* OH-terminated α-cristobalite SiO2(101), 4.9 single SiOH/nm², reaction Y-O-H* + Hf(NMe2)4 → Y-O-Hf(NMe2)3* + HNMe2 (next cycle's ligand exchange; following O-H* + YCp3 → O-Y(C5H5)2* + CpH and then O-Y(C5H5)2* + H2O → O-Y(C5H5)(OH)* + CpH and then O-Y(C5H5)(OH)* + H2O → O-Y(OH)2* + CpH; the grafted Y is bonded to three O and one OH of the surface), 1.63 nm² slab cell: ωB97M-V//r2SCAN+rVV10 (remark: not checked against measurements; a surface group had already gained or lost an atom, unlike in the equation; includes a rearrangement after desorption; other bonds change too; the reference surface relaxed to a lower form; the starting fragment isn't quite the equation's) product desorption energy -0.50 eV
* β-Si3N4(0001) surface with 6.0 NH2/nm² and 6.0 NH/nm², reaction N-H* + SiH3(NSi2H6) → N-SiH2(NSi2H6)* + H2 (first ligand exchange), 1.50 nm² slab cell: ωB97M-V//r2SCAN+rVV10 with a CCSD(T) cluster correction (remark: not checked against measurements; includes a rearrangement after desorption) product desorption energy -0.06 eV